First-principles data

| formula | space group | system | functional | remark | result |
|---|---|---|---|---|---|
| CsSbF4 | C2, monoclinic | Cl replacing F (ClF) (1-fold site), 1 in every 16 substituted | PBEsol | - | substitution energy 1.96 eV |
| ScPdNiGa (1 1 0) surface | F-43m, cubic | 10.9 Å thick | HSE06 | doubtful: it includes the strain energy of another functional's geometry | surface energy 1.33 J/m² |
| Ti2VIr3 | P4/mmm | (101) surface, 11.0 Å film | r²SCAN | - | density of states within about 0.2 eV of the Fermi level 0.560 states/eV per atom |
| Mg5Y3 | Cmmm, orthorhombic | neutral vacancy on the Mg sublattice (VMg) (site 2 of 3), supercell size: 32 atoms, chemical potential limit: Y-rich | r²SCAN | - | formation energy 1.30 eV |